formula  symmetry  method  result
K2AgSbCl6  P-1  r²SCAN+rVV10  hole effective mass perpendicular to the ab plane 0.27 m_e; [1−10] hole mass 0.86 m_e; hole eff. mass (2° from [110]) 1.1 m_e
Tl2IBr3  Ibam  r²SCAN+rVV10  m_h* along c 0.87 m_e; hole effective mass along the a axis 0.97 m_e; m*_h,b 1.5 m_e